Simulation summary

Within rev-vdW-DF2//r2SCAN+rVV10, tricarbonyl(trimethylenemethane)ruthenium adsorbed on a full inhibitor layer of aniline (bound by aniline → C6H6N* + ½ H2; 3.7 per nm²) on Cu (110), bare (1.08 nm² cell) (remark: not checked against measurements) is found to have a molecular E_ads, negative for exothermic adsorption of -0.52 eV.

The reaction Mo(CO)5* + H2 → Mo(CO)4(H2)* + CO on a-HfO₂ slab with 6.7 OH per nm² following Mo(CO)₆ → Mo(CO)₅(ads) + CO(g) (1.19 nm² cell, gas at 10 Pa) was studied in transition-state theory on r2SCAN+rVV10 (remark: not checked against measurements; one patch of a glass that a learned potential made; the ligand could probably leave far faster unaided), where its common logarithm of the net per-site reaction rate in s⁻¹ at 150 °C, competition from other reactions ignored equals -6.8, its common logarithm of the net per-site reaction rate in s⁻¹ at 250 °C, competition from other reactions ignored equals -4.3, its common logarithm of the net per-site reaction rate in s⁻¹ at 350 °C, competition from other reactions ignored equals -2.5 and its common logarithm of the net per-site reaction rate in s⁻¹ at 450 °C, competition from other reactions ignored equals -1.3.

Within transition-state theory on rev-vdW-DF2//r2SCAN+rVV10, H2 adsorbed on a full inhibitor layer of trimethoxy(propyl)silane (bound by Si(nPr)(OMe)3 → SiC5H13O2* + CH2O* + ½ H2; 2.0 per nm²) on Mo (110), bare (1.54 nm² cell) (remark: r2SCAN+rVV10 missed its lab check on layers' densities and losses) is found to have a log10 of the rate constant for non-dissociative desorption in s⁻¹ at 150 °C of 11.8, a log10 of the rate constant for non-dissociative desorption in s⁻¹ at 250 °C of 11.7, a log10 of the rate constant for non-dissociative desorption in s⁻¹ at 350 °C of 11.6 and a log10 of the rate constant for non-dissociative desorption in s⁻¹ at 450 °C of 11.5.

Within r2SCAN+rVV10, an inhibitor layer of ethanol (bound by EtOH + OH* → C2H5O* + H2O) on OH-covered wurtzite CoO(0001) (5.7 bridging OH/nm²) as a model for the native oxide on Co (1.40 nm² cell, 0.7 molecules per nm²) is found to have a projected vdW area of the molecules per unit surface area, overlaps counted once of 0.13, a largest opening diameter of 9.6 angstrom and an average layer height above the surface, taken at the molecules' uppermost atoms of 2.6 angstrom.